DFT results

When Cs<sub>6</sub>Ga<sub>13</sub>Ge<sub>13</sub>As<sub>8</sub> [F-43m] (element: As) is calculated with r2SCAN, with a core hole, the mean As 3d5/2 BE (with core hole) is 41.46 eV and the range of As 3d5/2 core-level binding energies across sites is 0.29 eV.